- HgGeSe in C2/m, conduction electrons: r2SCAN + spin-orbit coupling (remark: The undoped crystal's own electrons and holes change the coefficient by 10 μV/K or more up to 10²¹ per cm³ at 300 K, up to 10²¹ at 600 K and up to 10²¹ at 900 K, and the second set's often at heavier doping and lower temperature too. Those values hang on the overlap, and on giving electrons and holes the same relaxation time. r2SCAN can close a real gap. HSE06 gives these bands no gap) Seebeck coefficient at 900 K (doping 1e+18 per cm³) -40 μV/K, Seebeck coefficient at 900 K (doping 1e+19 per cm³) -40 μV/K, Seebeck coefficient at 900 K (doping 1e+20 per cm³) -44 μV/K, Seebeck coefficient at 900 K (doping 1e+21 per cm³) -54 μV/K
- Cs2YbCl4 in I4/mmm, electrons: r2SCAN + spin-orbit coupling (remark: The undoped crystal's own electrons and holes change the coefficient by 10 μV/K or more up to 10¹⁹ per cm³ at 600 K and up to 10²⁰ at 900 K, and the second set's often at heavier doping and lower temperature too. Those values hang on the gap, and on giving electrons and holes the same relaxation time. r2SCAN usually makes a gap too narrow. HSE06 gives these bands a gap of 2.19 eV) Seebeck coefficient at 900 K (doping 1e+18 per cm³) -193 μV/K, Seebeck coefficient at 900 K (doping 1e+19 per cm³) -190 μV/K, Seebeck coefficient at 900 K (doping 1e+20 per cm³) -162 μV/K, Seebeck coefficient at 900 K (doping 1e+21 per cm³) -72 μV/K
- In₃AsP₂ in Cc, conduction electrons: r2SCAN + spin-orbit coupling Seebeck coefficient at 900 K (doping 1e+18 per cm³) -287 μV/K, Seebeck coefficient at 900 K (doping 1e+19 per cm³) -132 μV/K
- DyIrSi₃ in I4mm, conduction electrons: r2SCAN + spin-orbit coupling (remark: The undoped crystal's own electrons and holes change the coefficient by 10 μV/K or more up to 10²¹ per cm³ at 300 K, up to 10²¹ at 600 K and up to 10²¹ at 900 K, and the second set's often at heavier doping and lower temperature too. Those values, of which some even have their sign reversed, hang on the overlap, and on giving electrons and holes the same relaxation time. In the DFT code and without spin-orbit coupling, HSE06 gives these bands no gap) Seebeck coefficient at 900 K (doping 1e+18 per cm³) 5 μV/K, Seebeck coefficient at 900 K (doping 1e+19 per cm³) 5 μV/K, Seebeck coefficient at 900 K (doping 1e+20 per cm³) 4 μV/K, Seebeck coefficient at 900 K (doping 1e+21 per cm³) 3 μV/K
- Ba₃SrSi₂ in Pmc2₁, conduction electrons: HSE06 + spin-orbit coupling Seebeck coefficient at 900 K (doping 1e+18 per cm³) -224 μV/K, Seebeck coefficient at 900 K (doping 1e+19 per cm³) -356 μV/K, Seebeck coefficient at 900 K (doping 1e+20 per cm³) -214 μV/K, Seebeck coefficient at 900 K (doping 1e+21 per cm³) -99 μV/K
- InSnSe₃ in P1̄, holes in the valence band: HSE06 + spin-orbit coupling Seebeck coefficient at 900 K (doping 1e+18 per cm³) 4 μV/K, Seebeck coefficient at 900 K (doping 1e+19 per cm³) 4 μV/K, Seebeck coefficient at 900 K (doping 1e+20 per cm³) 5 μV/K, Seebeck coefficient at 900 K (doping 1e+21 per cm³) 9 μV/K
- InNbO₄ in C2/m, conduction electrons: r2SCAN + spin-orbit coupling Seebeck coefficient at 900 K (doping 1e+18 per cm³) -805 μV/K, Seebeck coefficient at 900 K (doping 1e+19 per cm³) -606 μV/K, Seebeck coefficient at 900 K (doping 1e+20 per cm³) -408 μV/K, Seebeck coefficient at 900 K (doping 1e+21 per cm³) -207 μV/K
- ZnAl₂Se₂S₂ in C2, holes in the valence band: HSE06 + spin-orbit coupling Seebeck coefficient at 900 K (doping 1e+18 per cm³) 755 μV/K, Seebeck coefficient at 900 K (doping 1e+19 per cm³) 557 μV/K, Seebeck coefficient at 900 K (doping 1e+20 per cm³) 359 μV/K, Seebeck coefficient at 900 K (doping 1e+21 per cm³) 163 μV/K
- ZnZr(SO₄)₃ in R3c, conduction electrons: HSE06 + spin-orbit coupling Seebeck coefficient at 900 K (doping 1e+18 per cm³) -780 μV/K, Seebeck coefficient at 900 K (doping 1e+19 per cm³) -581 μV/K, Seebeck coefficient at 900 K (doping 1e+20 per cm³) -382 μV/K, Seebeck coefficient at 900 K (doping 1e+21 per cm³) -181 μV/K
- Ba₃Ir₂H₁₂ in P3̄m1, conduction electrons: HSE06 + spin-orbit coupling Seebeck coefficient at 900 K (doping 1e+18 per cm³) -750 μV/K, Seebeck coefficient at 900 K (doping 1e+19 per cm³) -552 μV/K, Seebeck coefficient at 900 K (doping 1e+20 per cm³) -353 μV/K, Seebeck coefficient at 900 K (doping 1e+21 per cm³) -156 μV/K
- rock salt NaF in Fm3̄m, conduction electrons: HSE06 + spin-orbit coupling Seebeck coefficient at 900 K (doping 1e+18 per cm³) -563 μV/K, Seebeck coefficient at 900 K (doping 1e+19 per cm³) -366 μV/K, Seebeck coefficient at 900 K (doping 1e+20 per cm³) -180 μV/K
- NaAlO₂ in Pna2₁, holes in the valence band: r2SCAN + spin-orbit coupling Seebeck coefficient at 900 K (doping 1e+18 per cm³) 863 μV/K, Seebeck coefficient at 900 K (doping 1e+19 per cm³) 665 μV/K, Seebeck coefficient at 900 K (doping 1e+20 per cm³) 467 μV/K, Seebeck coefficient at 900 K (doping 1e+21 per cm³) 268 μV/K
- CaCrO₄ in Cmcm, holes in the valence band: HSE06 + spin-orbit coupling Seebeck coefficient at 900 K (doping 1e+18 per cm³) 804 μV/K, Seebeck coefficient at 900 K (doping 1e+19 per cm³) 605 μV/K, Seebeck coefficient at 900 K (doping 1e+20 per cm³) 407 μV/K, Seebeck coefficient at 900 K (doping 1e+21 per cm³) 211 μV/K
- In₃SbS₆ in P2₁/m, holes in the valence band: HSE06 + spin-orbit coupling Seebeck coefficient at 900 K (doping 1e+18 per cm³) 746 μV/K, Seebeck coefficient at 900 K (doping 1e+19 per cm³) 547 μV/K, Seebeck coefficient at 900 K (doping 1e+20 per cm³) 350 μV/K, Seebeck coefficient at 900 K (doping 1e+21 per cm³) 158 μV/K
- Sr2MgBiP in Cmc21, electrons: r2SCAN + spin-orbit coupling (remark: The undoped crystal's own electrons and holes change the coefficient by 10 μV/K or more up to 10¹⁸ per cm³ at 900 K, and the second set's often at heavier doping and lower temperature too. Those values hang on the gap, and on giving electrons and holes the same relaxation time. r2SCAN usually makes a gap too narrow. HSE06 gives these bands a gap of 0.95 eV) Seebeck coefficient at 900 K (doping 1e+18 per cm³) -481 μV/K, Seebeck coefficient at 900 K (doping 1e+19 per cm³) -353 μV/K, Seebeck coefficient at 900 K (doping 1e+20 per cm³) -176 μV/K, Seebeck coefficient at 900 K (doping 1e+21 per cm³) -72 μV/K
- wurtzite-stannite Cu₂ZnSnS₄, conduction electrons: r2SCAN + spin-orbit coupling (remark: The undoped crystal's own electrons and holes change the coefficient by 10 μV/K or more up to 10¹⁸ per cm³ at 600 K and up to 10¹⁹ at 900 K, and the second set's often at heavier doping and lower temperature too. Those values hang on the gap, and on giving electrons and holes the same relaxation time. r2SCAN usually makes a gap too narrow. HSE06 gives these bands a gap of 1.22 eV) Seebeck coefficient at 900 K (doping 1e+18 per cm³) -186 μV/K, Seebeck coefficient at 900 K (doping 1e+19 per cm³) -203 μV/K, Seebeck coefficient at 900 K (doping 1e+20 per cm³) -113 μV/K
- Zn₇P₁₀ in Fdd2, conduction electrons: HSE06 + spin-orbit coupling Seebeck coefficient at 900 K (doping 1e+18 per cm³) -657 μV/K, Seebeck coefficient at 900 K (doping 1e+19 per cm³) -459 μV/K, Seebeck coefficient at 900 K (doping 1e+20 per cm³) -265 μV/K, Seebeck coefficient at 900 K (doping 1e+21 per cm³) -101 μV/K
- ScMo2O7F in P2/c, holes: r2SCAN + spin-orbit coupling Seebeck coefficient at 900 K (doping 1e+18 per cm³) 792 μV/K, Seebeck coefficient at 900 K (doping 1e+19 per cm³) 594 μV/K, Seebeck coefficient at 900 K (doping 1e+20 per cm³) 396 μV/K, Seebeck coefficient at 900 K (doping 1e+21 per cm³) 206 μV/K
- AgVTeO₆ in P3̄1c, conduction electrons: r2SCAN + spin-orbit coupling (remark: The undoped crystal's own electrons and holes change the coefficient by 10 μV/K or more up to 10¹⁹ per cm³ at 300 K, up to 10²⁰ at 600 K and up to 10²⁰ at 900 K, and the second set's often at heavier doping and lower temperature too. Those values hang on the gap, and on giving electrons and holes the same relaxation time. r2SCAN usually makes a gap too narrow. HSE06 gives these bands a gap of 1.08 eV) Seebeck coefficient at 900 K (doping 1e+18 per cm³) -57 μV/K, Seebeck coefficient at 900 K (doping 1e+19 per cm³) -61 μV/K, Seebeck coefficient at 900 K (doping 1e+20 per cm³) -89 μV/K, Seebeck coefficient at 900 K (doping 1e+21 per cm³) -98 μV/K
- BaAu₂SiSe₃S in P1, holes in the valence band: HSE06 + spin-orbit coupling Seebeck coefficient at 900 K (doping 1e+18 per cm³) 541 μV/K, Seebeck coefficient at 900 K (doping 1e+19 per cm³) 344 μV/K, Seebeck coefficient at 900 K (doping 1e+20 per cm³) 160 μV/K
- ScTiSbO₆ in P3̄1c, holes in the valence band: HSE06 + spin-orbit coupling Seebeck coefficient at 900 K (doping 1e+18 per cm³) 866 μV/K, Seebeck coefficient at 900 K (doping 1e+19 per cm³) 667 μV/K, Seebeck coefficient at 900 K (doping 1e+20 per cm³) 469 μV/K, Seebeck coefficient at 900 K (doping 1e+21 per cm³) 273 μV/K
- C₈H₁₆Au₂N₈Zn in C2/m, holes in the valence band: r2SCAN + spin-orbit coupling Seebeck coefficient at 900 K (doping 1e+18 per cm³) 664 μV/K, Seebeck coefficient at 900 K (doping 1e+19 per cm³) 466 μV/K, Seebeck coefficient at 900 K (doping 1e+20 per cm³) 265 μV/K, Seebeck coefficient at 900 K (doping 1e+21 per cm³) 45 μV/K
- Ag₃PO₄ in Pmn2₁, conduction electrons: HSE06 + spin-orbit coupling Seebeck coefficient at 900 K (doping 1e+18 per cm³) -530 μV/K, Seebeck coefficient at 900 K (doping 1e+19 per cm³) -334 μV/K, Seebeck coefficient at 900 K (doping 1e+20 per cm³) -153 μV/K
- ilmenite-type CdGeO₃, conduction electrons: r2SCAN + spin-orbit coupling Seebeck coefficient at 900 K (doping 1e+18 per cm³) -449 μV/K, Seebeck coefficient at 900 K (doping 1e+19 per cm³) -255 μV/K, Seebeck coefficient at 900 K (doping 1e+20 per cm³) -96 μV/K
- TlIO₃ in R3m, holes in the valence band: r2SCAN + spin-orbit coupling Seebeck coefficient at 900 K (doping 1e+18 per cm³) 736 μV/K, Seebeck coefficient at 900 K (doping 1e+19 per cm³) 538 μV/K, Seebeck coefficient at 900 K (doping 1e+20 per cm³) 344 μV/K, Seebeck coefficient at 900 K (doping 1e+21 per cm³) 179 μV/K
- K₃VO(CO₃)(O₂)₂ in Cm, holes in the valence band: r2SCAN + spin-orbit coupling (remark: The holes are so heavy that they may hop rather than move in bands, which the calculation assumes) Seebeck coefficient at 900 K (doping 1e+18 per cm³) 816 μV/K, Seebeck coefficient at 900 K (doping 1e+19 per cm³) 617 μV/K, Seebeck coefficient at 900 K (doping 1e+20 per cm³) 418 μV/K, Seebeck coefficient at 900 K (doping 1e+21 per cm³) 216 μV/K
- Li₆MoN₄ in P4₂/nmc, conduction electrons: HSE06 + spin-orbit coupling Seebeck coefficient at 900 K (doping 1e+18 per cm³) -772 μV/K, Seebeck coefficient at 900 K (doping 1e+19 per cm³) -574 μV/K, Seebeck coefficient at 900 K (doping 1e+20 per cm³) -377 μV/K, Seebeck coefficient at 900 K (doping 1e+21 per cm³) -188 μV/K
- D024 TiPt₃ in P6₃/mmc, holes in the valence band: r2SCAN + spin-orbit coupling (remark: The undoped crystal's own electrons and holes change the coefficient by 10 μV/K or more up to 10²¹ per cm³ at 300 K, up to 10²¹ at 600 K and up to 10²¹ at 900 K, and the second set's often at heavier doping and lower temperature too. Those values, of which some even have their sign reversed, hang on the overlap, and on giving electrons and holes the same relaxation time. HSE06 gives these bands no gap) Seebeck coefficient at 900 K (doping 1e+18 per cm³) 42 μV/K, Seebeck coefficient at 900 K (doping 1e+19 per cm³) 42 μV/K, Seebeck coefficient at 900 K (doping 1e+20 per cm³) 45 μV/K, Seebeck coefficient at 900 K (doping 1e+21 per cm³) 72 μV/K
- Y₃Rh₉Sn₃Si₂ in P6̄2m, conduction electrons: r2SCAN + spin-orbit coupling (remark: The undoped crystal's own electrons and holes change the coefficient by 10 μV/K or more up to 10²¹ per cm³ at 300 K, up to 10²¹ at 600 K and up to 10²¹ at 900 K, and the second set's often at heavier doping and lower temperature too. Those values hang on the overlap, and on giving electrons and holes the same relaxation time. HSE06 gives these bands no gap) Seebeck coefficient at 900 K (doping 1e+18 per cm³) -12 μV/K, Seebeck coefficient at 900 K (doping 1e+19 per cm³) -12 μV/K, Seebeck coefficient at 900 K (doping 1e+20 per cm³) -14 μV/K, Seebeck coefficient at 900 K (doping 1e+21 per cm³) -27 μV/K
- La₂OTe₂ in Ibam, conduction electrons: HSE06 + spin-orbit coupling Seebeck coefficient at 900 K (doping 1e+18 per cm³) -262 μV/K, Seebeck coefficient at 900 K (doping 1e+19 per cm³) -312 μV/K, Seebeck coefficient at 900 K (doping 1e+20 per cm³) -141 μV/K
- SrZnSbF in P4/nmm, conduction electrons: r2SCAN + spin-orbit coupling (remark: The undoped crystal's own electrons and holes change the coefficient by 10 μV/K or more up to 10¹⁹ per cm³ at 300 K, up to 10¹⁹ at 600 K and up to 10²⁰ at 900 K, and the second set's often at heavier doping and lower temperature too. Those values hang on the gap, and on giving electrons and holes the same relaxation time. r2SCAN usually makes a gap too narrow. HSE06 gives these bands a gap of 0.35 eV) Seebeck coefficient at 900 K (doping 1e+18 per cm³) -18 μV/K, Seebeck coefficient at 900 K (doping 1e+19 per cm³) -27 μV/K, Seebeck coefficient at 900 K (doping 1e+20 per cm³) -72 μV/K
- Mg₃N₂ in Ia3̄, conduction electrons: HSE06 + spin-orbit coupling Seebeck coefficient at 900 K (doping 1e+18 per cm³) -443 μV/K, Seebeck coefficient at 900 K (doping 1e+19 per cm³) -250 μV/K, Seebeck coefficient at 900 K (doping 1e+20 per cm³) -94 μV/K